Simulation summary

crystal, case, method, remark, result
"4H-SiC(0001), with one OH on each top Si atom", "reaction O-H* + Ru(EtCp)2 → O-Ru(EtCp)* + EtCpH (Ru(EtCp)2 = bis(ethylcyclopentadienyl)ruthenium), 0.98 nm² cell", r2SCAN+rVV10, crowded by its periodic images; on the hexagonally stacked one of this polytype's two terraces; the saddle covers only part of the step, dTS(H–C) of the bond formed in the reaction 1.09 angstrom; dTS(Ru–O) of the bond formed in the reaction 2.43 angstrom; dTS(O–H) of the bond cleaved in the reaction 2.34 angstrom; smallest of the 5 scissile ruthenium–carbon bond distances at the transition state 2.19 angstrom; longest of the 5 scissile Ru–C bond lengths in the TS geometry 3.02 angstrom; lower bound on the magnitude of the imaginary vibrational frequency at the transition state 78 1/cm
splitting of CHCHCHCC* into co-products CHCHCC* and CH* on the (111) face of copper, -, harmonic transition-state theory on r2SCAN+rVV10//rev-vdW-DF2, the same calculation in rev-vdW-DF2 missed its lab check on barriers, "log10(k1/s⁻¹), forward step, T = 200 °C -4.3; log10(k1/s⁻¹), forward step, T = 300 °C -1.3; log10(k1/s⁻¹), forward step, T = 400 °C 0.8; 300 °C reverse rate constant per site at unit coverages, log10(k/s⁻¹) 8.0"
gas-phase ion-pair formation e⁻ + phenol → OPh⁺ + H⁻ + e⁻, -, CCSD(T)//ωB97X-D3(BJ), not checked against measurements, thermochemical threshold at 0 K 11.54 eV
amorphous HfO2 between TaN(001) electrodes, Ta atom (bonded to 6 N at 2.16 to 2.37 Å; 4.4 Å into the electrode from the electrode's outer plane) in a stack, DFT-r2SCAN, one small model of the interface, q_Bader(Ta) in the ground state 1.90 e
the gas-phase dissociative electron attachment e⁻ + SnMe2Et → SnMe2⁻ + C2H5, -, CCSD(T)//ωB97X-D3(BJ), not checked against measurements, thermochemical threshold at 0 K 0.73 eV
electron-induced dipolar dissociation of gaseous C2F5I into I⁻ and C2F5⁺, parent molecule: pentafluoroiodoethane, B2GP-PLYP-D3(BJ)//ωB97X-D3(BJ), not checked against measurements, thermochemical threshold at 0 K 8.51 eV
"thermal atomic layer deposition of Ni2Si by sequential exposure to Ni(CH2CHCH2)2, SiCl4 and H2 on the Ni-terminated (100) surface of δ-Ni2Si (lattice parameters b < a < c)", "doses: 10 Pa for 2 s then 100 Pa for 10 s then 100 Pa for 10 s, with 5 s purges", a mean-field microkinetic model on r2SCAN+rVV10//rev-vdW-DF2 (worse than guessing on published processes), "this model missed its lab check; growth from the precursor alone may be false; the precursor already loosens a ligand as it lands; the model has no sink for the precursor's carbon, so any that stays limits growth; self-limited growth, off the film's composition", net Ni growth per cycle at 100 °C 4.5 atoms/nm²; net Si growth per cycle at 100 °C 0.026 atoms/nm²
"H_i defect in amorphous In-Ga-Zn oxide, cation ratio In:Ga:Zn = 2:2:1", model 2 (168 atoms/cell), r2SCAN + transition-state theory, a learned potential made the glass; not checked against measurements, "hydrogen/deuterium diffusion coefficient ratio, DH/DD, at 100 °C 3.3; hydrogen/deuterium diffusion coefficient ratio, DH/DD, at 200 °C 2.5; hydrogen/deuterium diffusion coefficient ratio, DH/DD, at 300 °C 2.1; hydrogen/deuterium diffusion coefficient ratio, DH/DD, at 400 °C 1.8"